First-principles data

DFT-r2SCAN predicts that C in an interstitial position in AlN (aluminium nitride) (spin magnetic moments of 1 and 2 μB in charge states +1 and 0, respectively) (remark: the spin is unsure; from an extrapolated curve; such barriers missed their lab check, and real ones can be far lower) has a classical h⁺ capture barrier (CCD curve crossing, q$_{initial}$ = 0) of 0.39 eV.

ωB97M-V//PBE0-D3(BJ) gives gaseous MoF3(OH)2 an electronic ground-state spin multiplicity of 2.

DFT-r2SCAN gives an In atom (with a share of the trapped electrons; neighbours O at 2.11, 2.16 and 2.19 Å; nearest metal In at 2.77 Å; 4.14 Å from the defect) at interstitial H (charge -1; as a hydroxyl; nearest metals In at 2.4 Å, In at 2.5 Å, In at 2.6 Å, Ga at 2.9 Å and In at 2.9 Å) in amorphous In-Ga oxide (In:Ga = 3:1) (remark: such values missed their lab check, which had only other elements; a learned potential made the glass; it may ionize in a larger cell; metals trap two of the electrons, and in HSE06 such forms are almost never as stable as charge +1) a ¹¹⁵In C_Q of -463 MHz and an electric field gradient asymmetry parameter of 0.19.

transition-state theory with Eckart tunneling on ωB97M-V//ωB97X-D3(BJ) gives the gas-phase reaction of RuOF$_4$ with SiH$_3$N(CH$_3$)$_2$ to give RuO(N(CH$_3$)$_2$)F$_3$ and SiH$_3$F (remark: not checked against measurements; in ωB97M-V at 300 °C it's limited by collisions, so only an upper bound; overstated, as the saddle lies below the reactants) a decadic logarithm of the reaction rate constant in cm³ per molecule per second at 100 °C in the high-pressure limit of -9.5, a decadic logarithm of the reaction rate constant in cm³ per molecule per second at 200 °C in the high-pressure limit of -9.5, a decadic logarithm of the reaction rate constant in cm³ per molecule per second at 300 °C in the high-pressure limit of -9.4 and a decadic logarithm of the reaction rate constant in cm³ per molecule per second at 400 °C in the high-pressure limit of -9.5.